Simulation summary

According to DFT (PBEsol), InGa4AlP6 (Pmm2, No. 25) has a median optical transition energy of 4.328 eV. According to HSE06+BSE, InSeO3H (P-1, No. 2) has a median optical transition energy of 6.913 eV. According to DFT (PBEsol), ordered Ag2Cd0.5Hg0.5Br4 (Amm2, No. 38) has a median optical transition energy of 6.589 eV. According to DFT (PBEsol), ZnLa2PbO6 (R-3, No. 148) has a median optical transition energy of 6.741 eV. According to r2SCAN meta-GGA, CrSi2 (Fddd, No. 70) (+2.25% [010]/[100] shear strain) has a median optical transition energy of 2.630 eV, an E(ε) − E(0) of 3.373 meV per atom and a shearing stress of 4.152 GPa. At the r2SCAN+D3(BJ) level, Ta3SBr7 (Cm, No. 8) (uniaxial [010] strain of +3%) shows a median optical transition energy of 5.309 eV, an E(ε) − E(0) of 6.509 meV per atom and a uniaxial normal stress (compression negative) of 2.735 GPa. At the r2SCAN+rVV10 level, HgPbS (P3m1) shows a median optical transition energy of 3.006 eV. At the DFT (PBEsol) level, ordered In0.5Al0.25Ga0.25S (P1, No. 1) shows a median optical transition energy of 3.585 eV. At the Hartree-Fock level, CuGa4AlTe8 (P-42m, No. 111) (uniaxial [001] strain of +1.5%) shows a median optical transition energy of 10.16 eV. According to TASK, AgYF4 (P4/mmm, No. 123) has a median optical transition energy of 13.92 eV. According to mBJ, thortveitite-type Sc2Ge2O7 (under an applied pressure of 12 GPa) has a median optical transition energy of 10.78 eV. At the DFT (PBEsol) level, Ca4HfPtO8 (P2/m) (-4.5% biaxial strain in the (010) plane) shows a median optical transition energy of 7.503 eV, an E(ε) − E(0) of 47.11 meV per atom and a ⟨σ_∥⟩ (tension positive) of -13.61 GPa. According to DFT (PBEsol), Ca2AlTaO6 (Fm-3m, No. 225) (same cell size and shape as Sr2AlTaO6) has a median optical transition energy of 7.371 eV. According to r2SCAN meta-GGA, Ca2Si3O8 (C2/m, No. 12) ((001)-plane biaxial strain: +1%, cell clamped out of plane) has a median optical transition energy of 12.96 eV, an E(ε) − E(0) of 1.935 meV per atom and a ⟨σ_∥⟩ (tension positive) of 3.439 GPa. According to WC, HgTe (P3_221, No. 154) (uniaxial [0001] strain of -3.6%) has a median optical transition energy of 2.567 eV. According to r2SCAN meta-GGA, CdSc2SnO6 (R3) (+1% uniaxial strain along [0001]) has a median optical transition energy of 8.275 eV, an E(ε) − E(0) of 0.597 meV per atom and a uniaxial normal stress (compression negative) of 1.760 GPa. At the DFT (PBEsol) level, Fr2NiF6 (Fm-3m, No. 225) shows a median optical transition energy of 9.639 eV. According to r2SCAN+D3(BJ), In2S3 (R-3m, No. 166) has a median optical transition energy of 5.409 eV. According to DFT (PBEsol), Ba2TeSe2 (I4/mmm) has a median optical transition energy of 3.838 eV, an orientationally averaged effective hole mass (harmonic average) of 0.554 m₀, a second-order elastic constant C11 of 71.58 GPa, a second-order elastic constant C12 of 30.25 GPa and a second-order elastic constant C13 of 0.62 GPa. According to WC, CaGeSe2 (Fd-3m, No. 227) has a median optical transition energy of 3.747 eV and an orientationally averaged effective hole mass (harmonic average) of 1.001 m₀. At the HSE06 hybrid DFT level, BeZn3TeS3 (Ima2, No. 46) shows a median optical transition energy of 6.816 eV. At the HLE17 level, TlYbF3 (Pm-3m, No. 221) (same cell size and shape as CsYbF3) (remark: 4f levels left out) shows a median optical transition energy of 9.599 eV. According to r2SCAN+rVV10, N (P6_3/mmc, No. 194) (under an applied pressure of 1.5 GPa) has a median optical transition energy of 11.90 eV. According to DFT (PBEsol), trirutile ZnTa2O6 (biaxial ε_∥ = +1%, (100) plane) has a median optical transition energy of 6.198 eV, an E(ε) − E(0) of 1.794 meV per atom and a ⟨σ_∥⟩ (tension positive) of 2.697 GPa.